Computed values

Compound & Symmetry & Case & Theory & Remark & Initial-state chemical shift of the Ga 2p binding energy with respect to the defect-free host, averaged over 2 atoms located 2.7 Å from the center of the defect [eV] & Initial-state chemical shift of the Ga 2p binding energy with respect to the defect-free host, averaged over 2 atoms located 2.8 Å from the center of the defect [eV] & Initial-state chemical shift of the Ga 2p binding energy with respect to the defect-free host, averaged over 2 atoms located 3.5 Å from the center of the defect [eV] & ΔE$_{B}$(Ga 2p) w.r.t. perfect bulk (initial-state approx., 1 atom, 4.0 Å from defect center) [eV] & Initial-state chemical shift of the Ga 2p binding energy with respect to the defect-free host, averaged over 2 atoms located 4.6 Å from the center of the defect [eV] \\
\hline
wurtzite gallium(III) nitride & P6$_{3}$mc, No. 186 & pair made of germanium at the gallium position and aluminum at the gallium position (Ge$_{\mathrm{Ga}}$–Al$_{\mathrm{Ga}}$), in the q = +1 charge state & DFT-r2SCAN & such values missed their lab check, which had only other elements & 0.49 & 0.50 & 0.31 & 0.30 & 0.28 \\